Calculated properties

Hf₃Co₈Ga (0001) (space group R3m) | PET-MAD, on structures that it relaxed and DFT didn't (remark: on the Co side of (0001), O next to Co, H to Co and Hf) | dissociative adsorption energy of H₂O with fragments on neighboring sites, relaxed and evaluated with a machine-learned potential: -1.62 eV
Zr₆C₅O (131) (space group C2/m) | PET-MAD, on structures that it relaxed and DFT didn't (remark: on (131), O next to Zr, H to C) | dissociative adsorption energy of H₂O with fragments on neighboring sites, relaxed and evaluated with a machine-learned potential: -1.47 eV
cubic spinel cadmium indate (100) | PET-MAD, on structures that it relaxed and DFT didn't (remark: on (100), O next to Cd and In, H to O) | dissociative adsorption energy of H₂O with fragments on neighboring sites, relaxed and evaluated with a machine-learned potential: -1.39 eV
Ti₇MoN₈ (100) (space group Fm-3m) | PET-MAD, on structures that it relaxed and DFT didn't (remark: on the TiN side of (100), O next to Ti, H to N) | dissociative adsorption energy of H₂O with fragments on neighboring sites, relaxed and evaluated with a machine-learned potential: -0.30 eV